DFT results

Formula  Space group  Case  Theory  Remark  Substitutional energy [eV]
monoclinic CoPt3Ni2Al6  C2/m  Al-site Ga (next to 2 Co, 2 Ni and 4 Pt), 1-in-12 replacement  DFT (PBEsol)  not the ground state  0.76
monoclinic Sr6SeTe5  C2/m  Te-site Cl (site 1 of 3), 1-in-15 replacement  r2SCAN meta-GGA  doubtful  0.02